Calculated properties

At the r2SCAN meta-GGA level, monoclinic BaWN<sub>3</sub> (space group P2) shows an electron DOS mass m<sub>de</sub> of 0.92 mₑ, a N<sub>C</sub> (300 K) of 2.2e+19 cm⁻³, an energy difference between the first and second conduction bands of 1.15 eV, a hole effective mass of 2.2 mₑ, a m*<sub>DOS</sub>,h of 3.1 mₑ and a N<sub>V</sub> (300 K) of 1.4e+20 cm⁻³.
According to r²SCAN+rVV10, antifluorite Rb2Se (space group Fm-3m) has an electron DOS mass m<sub>de</sub> of 0.33 mₑ, a N<sub>C</sub> (300 K) of 4.7e+18 cm⁻³, an energy difference between the first and second conduction bands of 2.78 eV, a hole effective mass of 5.2 mₑ, a m*<sub>DOS</sub>,h of 18 mₑ and a N<sub>V</sub> (300 K) of 1.9e+21 cm⁻³.
According to r²SCAN+rVV10, rhombohedral InAgRb2Cl6 (space group No. 148) has an electron DOS mass m<sub>de</sub> of 0.36 mₑ, a N<sub>C</sub> (300 K) of 5.5e+18 cm⁻³, an energy difference between the first and second conduction bands of 3.45 eV, a hole effective mass of 0.95 mₑ, a m*<sub>DOS</sub>,h of 5.4 mₑ and a N<sub>V</sub> (300 K) of 3.2e+20 cm⁻³.
According to r2SCAN meta-GGA, monoclinic CuBS<sub>2</sub> (space group P2<sub>1</sub>) has an electron DOS mass m<sub>de</sub> of 2.6 mₑ, a N<sub>C</sub> (300 K) of 1e+20 cm⁻³, an energy difference between the first and second conduction bands of 0.69 eV, a hole effective mass of 1.8 mₑ, a m*<sub>DOS</sub>,h of 4.3 mₑ and a N<sub>V</sub> (300 K) of 2.2e+20 cm⁻³.
According to r2SCAN meta-GGA, Rb2KIrF6 (space group C2/m) has an electron DOS mass m<sub>de</sub> of 6.7 mₑ, a N<sub>C</sub> (300 K) of 4.3e+20 cm⁻³, an energy difference between the first and second conduction bands of 0.06 eV, a hole effective mass of 36 mₑ, a m*<sub>DOS</sub>,h of 43 mₑ and a N<sub>V</sub> (300 K) of 7.1e+21 cm⁻³.
According to r²SCAN+rVV10, monoclinic Rb<sub>3</sub>Tl<sub>2</sub>AgCl<sub>6</sub> (space group C2/m) has an electron DOS mass m<sub>de</sub> of 0.69 mₑ, a N<sub>C</sub> (300 K) of 1.4e+19 cm⁻³, an energy difference between the first and second conduction bands of 1.08 eV, a hole effective mass of 27 mₑ, a m*<sub>DOS</sub>,h of 19 mₑ and a N<sub>V</sub> (300 K) of 2e+21 cm⁻³.
At the r²SCAN+rVV10 level, trigonal beryllium telluride (BeTe) (space group P-3m1) shows an electron DOS mass m<sub>de</sub> of 2.0 mₑ, a N<sub>C</sub> (300 K) of 7.3e+19 cm⁻³, an energy difference between the first and second conduction bands of 0.69 eV, a hole effective mass of 0.66 mₑ, a m*<sub>DOS</sub>,h of 1.3 mₑ and a N<sub>V</sub> (300 K) of 3.7e+19 cm⁻³.
At the r²SCAN+U level, triclinic LaMnGeO<sub>5</sub> (space group P-1) shows an electron DOS mass m<sub>de</sub> of 4.9 mₑ, a N<sub>C</sub> (300 K) of 2.7e+20 cm⁻³, an E(next same-spin CB) − E(lowest CB) of 1.05 eV, a hole effective mass of 3.9 mₑ, a m*<sub>DOS</sub>,h of 6.1 mₑ and a N<sub>V</sub> (300 K) of 3.8e+20 cm⁻³.